Calculated properties

Compound	Space group	System	Method	Remark	Result
the second transition state in the aqueous cleavage of the Ge-Si bond of Ge(SiH3)(OH)2-SiH3 (a cluster model of SiGe) by F⁻	-	6 further explicit waters, etchant at 1 mol/L, direct path with no adduct; at this point: H transfer	ωB97M-V/SMD//B3LYP-D4	-	intrinsic atomic orbital charge on the central Ge 1.34 e; intrinsic atomic orbital charge on the leaving Si -0.08 e
nitrogen incorporated in place of oxygen in an amorphous oxide of In, Ga and Zn in the atomic ratio 1:4:1	-	in place of an O atom that had three Ga nearest neighbors at 1.80, 1.81 and 2.03 Å	r²SCAN	a learned potential made the glass; not checked against measurements, and a related check on crystals missed; one site in one model	reaction energy of filling the O vacancy (negative if favourable) (from ½N2, charge 0 when empty and -1 when filled, Fermi level at the conduction band minimum) 1.04 eV; reaction energy of filling the O vacancy (negative if favourable) (from ½N2, charge +2 when empty and -1 when filled, Fermi level at the conduction band minimum) -0.47 eV
tantalum mononitride	P-6m2, #187	WC prototype, tensile loading in the [2-1-10] direction at fixed hydrostatic pressure P = 4 GPa, other stresses relaxed, stress and strain referenced to equilibrium at P	r²SCAN	-	stiffness of the softest long-wavelength acoustic wave (at 20% tensile strain) 50.2 GPa
gas-phase dissociative electron attachment e⁻ + Hf(NMe2)(OH)3 → Hf(NMe2)(OH)2 + OH⁻	-	-	B2GP-PLYP-D3(BJ)//ωB97X-D3(BJ)	not checked against measurements	thermochemical threshold energy at 0 K 3.91 eV